r2SCAN+rVV10 predicts that a germanium substitutional on selenium in Mg1 Se2 Zn1 (P-4m2, tetragonal) (ordered alloy) (remark: this charge state isn't settled) has a net atomic charge of Ge from Bader analysis, defect charge state +4 of 0.57 e, a net atomic charge of Ge from Bader analysis, defect charge state +2 of 0.31 e, a net atomic charge of Ge from Bader analysis, defect charge state +1 of -0.58 e, a net atomic charge of Ge from Bader analysis, defect charge state 0 of -0.84 e and a net atomic charge of Ge from Bader analysis, defect charge state -1 of -1.19 e.